Computed values

When rhombohedral Mg2MnPd4Sb in R-3m, rhombohedral is calculated with DFT-r2SCAN, the DOS at the Fermi level is 0.29 per eV per atom.
We ran r2SCAN+rVV10 on rock-salt HoTe in Fm-3m, cubic and found that its DOS at the Fermi level is 0.53 per eV per atom.